DFT results

We ran r²SCAN ΔSCF on r²SCAN+rVV10 geometries on an O atom (bonded to H and C) of intact adsorbed acetic acid on bare β-Si3N4(10-10) (coverage 0.76 per nm²) (remark: not checked against measurements; at best metastable, as a reacted form is lower; a bond of the surface opens) and found that its binding-energy shift ΔEb of the O 1s photoemission peak, taking O attached to both H and C in gas-phase AcOH as zero is -2.07 eV, its initial-state term of the O 1s core-level binding-energy shift relative to O with H and C neighbours in gaseous AcOH is -0.62 eV and its final-state effect on the O 1s CLS relative to gaseous AcOH (O bonded to H and C) is -1.45 eV.

When the reaction Ir(MeCp)(chd)* + O* → Ir(chd)* + cyclo[C(CH3)(O)CHCHCHCH]* on Ir(211) (chd: 1,3-cyclohexadiene) is calculated with harmonic transition-state theory on RPBE//rev-vdW-DF2 (remark: an adsorbate's ring lies on the surface, and has nearly left its metal; the saddle is only one stage's, and another may be higher; a much lower path may exist; DFT didn't follow the whole path), the log10 of the forward rate constant in site⁻¹ s⁻¹ at 200 °C and unit coverages is -22.3, the log10 of the forward rate constant in site⁻¹ s⁻¹ at 300 °C and unit coverages is -16.0 and the log10 of the forward rate constant in site⁻¹ s⁻¹ at 400 °C and unit coverages is -11.6.

We ran HISS on the Al_Zn–V_In pair in monoclinic InGaZnO₄ (space group P2/m, monoclinic) (with its cations ordered, on the In site with 6 O neighbours at a mean 2.19 Å, net spin 1 μB at charge -1 and 0 μB at charge -2) (remark: such barriers missed their lab check, and real ones can be far lower) and found that its Eb,n (classical, CC diagram, q = -1 before capture) is 0.11 eV, its Eb (Marcus), electron capture, q = -1 is 0.13 eV and its Marcus barrier for hole capture in charge state -2 is 0.06 eV.

When the process SiHF₂(SiH₃) + HOCl → HCl + SiF₂(OH)(SiH₃) in the aqueous phase (undissociated molecules at 1 mol/L in pure water, no explicit solvent) is calculated with ωB97M-V/C-PCM//B3LYP-D4 (remark: checked against only a few measurements), the Gibbs free energy of reaction at 25 °C is -370.8 kJ/mol.

We ran r²SCAN on a near-interface Si dangling bond backed by three O, SiO₂ on Si₀.₇₅Ge₀.₂₅(110) strained to Si (4.3 Å into the amorphous SiO2 from interface 2, total charge 0, reaction: Si• + H2S → Si-SH + H) (remark: one path at one site in one model; the bonds that change differ from those named; an end point may not be fully relaxed; may include a change elsewhere in the stack; only one step of a longer route, starting from an intermediate; the reactants have a lower arrangement; only H's modes are counted, with one too many at the saddle; not checked against measurements) and found that its ΔZPE of the forward barrier for H is -0.112 eV, its change in forward barrier height due to zero-point energy, deuterated is -0.080 eV, its change in reverse barrier height due to zero-point energy, H case is 0.095 eV, its ΔZPE of the reverse barrier with deuterium is 0.068 eV, its ΔZPE of reaction for H is -0.208 eV and its ΔE_ZPE (reaction, D) is -0.147 eV.

When a Hf atom (bonded to 4 F, and to 3 O of the surface) of intact adsorbed HfF4 on hydroxylated anatase TiO₂(001) surface (4.7 terminal OH/nm²) (coverage 0.78 per nm²) is calculated with r²SCAN on r²SCAN+rVV10 geometries (remark: the real surface's full reconstruction is left out), the ground-state q_Bader(Hf) is 2.74 e, the final-state partial charge on Hf from Bader analysis, including the charge of the core hole is 2.94 e and the adsorbate Bader electron gain in the core-hole state (overstates charge transfer) is 0.54.

When the reaction Ge-Se + H2 → Ge-H + H-Se of one molecule with one Ge-Se bond in GeSe₂ (amorphous) (at one 2.38 Å bond picked as typical, with the attacked Ge bonded to 4 Se, and the leaving Se to 2 Ge at an angle of 80° to the bond, in the product) is calculated with r²SCAN+rVV10 (remark: a learned potential made the glass), the r(Ge_attacked–Se_leaving) is 3.21 Å, the d(Ge–H) between the attacked atom and the attacking atom from the molecule is 1.54 Å, the distance between the molecule's attacking and transferred hydrogen atoms is 4.09 Å and the distance between the leaving Se and the transferred H is 1.48 Å.

We ran HSE on Agᵢ in c-BN (in the lowest form on its migration path) (remark: not checked against measurements) and found that its lowest principal value of the defect elastic dipole, q = +1, Fermi energy at the valence-band maximum (expansion positive) is 45.3 eV, its middle of the three eigenvalues of the elastic dipole P, charge state q = +1, Fermi level pinned at the VBM, P > 0 for expansion is 59.7 eV and its highest elastic dipole principal value for the defect with charge +1, Fermi level at the top of the valence band (expansion positive) is 59.7 eV.

We ran PBEsol on HSE06 geometries on Au on Si's site next to interstitial Mn in diamond cubic Si (space group Fd-3m) (charge +1, spin 3/2, about C3v symmetry, nucleus: Si with 4 Si at 2.35 to 2.42 Å and 1 Mn at 2.77 Å, 2.77 Å from the atom with the most spin, mean of 3 alike) (remark: may be spin-contaminated; sensitive to the k-mesh; the isotropic part lacks core polarization) and found that its ²⁹Si isotropic hf coupling (Axx + Ayy + Azz)/3 is -2.68 MHz and its ²⁹Si dipolar hyperfine coupling T (A∥ = a_iso + 2T) is -1.60 MHz.

We ran r²SCAN on O-vacancy defect in a-In-Al-Zn-O of metal composition In:Al:Zn = 3:1:2 (atomic) (mean over sites) (remark: a learned potential made the glass; probably too shallow; leaves out levels buried in the valence band, so may be too shallow; some of its traps are shallow in r2SCAN, and may ionise in a larger cell) and found that its filled KS defect level referenced to the conduction-band minimum, charge 0 is -0.67 eV.

When the B_Si–Hᵢ pair in hafnon (HfSiO₄) (charge -1, spin 1/2, about C1 symmetry, nucleus: O with 1 Si at 1.65 Å and 2 Hf at 2.08 to 2.26 Å, 2.81 Å from the atom with the most spin) is calculated with r²SCAN on HSE06 geometries (remark: this charge is never the stable one), the CQ(¹⁷O) is 2.78 MHz and the site spin magnetisation (Voronoi-cell integration) is 0.052 electrons.

We ran RPBE on a single Pd adatom at a B step (with a triangular microfacet) of Ti(0001) (remark: the same calculation in r2SCAN+rVV10 missed its lab check on barriers) and found that its diffusion barrier for hops on the terrace above the step is 0.139 eV, its ledge diffusion barrier, hopping at the foot of the step is 0.117 eV, its Ea for step descent by hopping (initial state at the upper step edge) is 1.133 eV, its Ehrlich–Schwoebel barrier for hopping (step-descent saddle energy minus terrace saddle energy) is 0.944 eV, its push-out barrier for step descent, from the upper edge is 0.453 eV and its Ehrlich–Schwoebel barrier for exchange (step-descent saddle energy minus terrace saddle energy) is 0.264 eV.

We ran r²SCAN on Al diffusion along the fcc Cu Σ3[11̄0](112) STGB (remark: this method missed its lab check) and found that its energy difference between substitutional Al and the most stable state of Al there is 0.00 eV, its energy of substitutional Al paired with an Cu-site vacancy, relative to the lowest-energy Al state there is 0.82 eV and its ΔE of the Al interstitial or interstitialcy vs. the most stable Al configuration there is 1.26 eV.

We ran RPBE on r²SCAN geometries on substitutional Pt on the Ta site in amorphous Ru₃₇Ta₃₇N₂₆ (mean over sites) (remark: not checked against measurements; a learned potential made the glass; only 2 sites gave a value; sites were chosen for an easy hop of the host's atom) and found that its defect-pair binding energy with a neighbouring V_Ta (positive: attractive, negative: repulsive) is -0.19 eV, its migration barrier into a neighboring Ta vacancy is 0.67 eV and its vacancy-hop activation energy relative to Ta self-diffusion (migration barrier difference minus binding energy) is -0.64 eV.

We ran HSE on the Mg_Hf–V_O pair in HfZrO₄ (space group Pc, monoclinic) (polar orthorhombic phase, Hf and Zr in alternate (001) planes, charge -1, spin 1/2, on the O site with 2 Hf and 1 Zr at a mean 2.11 Å, about C1 symmetry) and found that its integrated spin density summed over all Hf sites is 0.19 electrons, its integrated spin density summed over all Mg sites is 0.11 electrons, its integrated spin density summed over all O sites is 0.36 electrons and its integrated spin density summed over all Zr sites is 0.34 electrons.

We ran PBEsol on HSE06 geometries on C on O's site next to interstitial H in HfO2 (space group Pca21) (charge 0, spin 1/2, on the O site with 3 Hf at a mean 2.10 Å, about C1 symmetry, nucleus: O with 4 Hf at 2.14 to 2.28 Å and 1 H at 2.34 Å, 2.73 Å from the atom with the most spin) (remark: this charge is never the stable one; the electron may be partly the host's own) and found that its ¹⁷O Fermi contact term is -6.43 MHz, its anisotropic part b of the ¹⁷O hyperfine interaction (A∥ = a_iso + 2b) is -3.77 MHz, its CQ(¹⁷O) is -1.36 MHz and its site spin magnetisation (Voronoi-cell integration) is 0.023 electrons.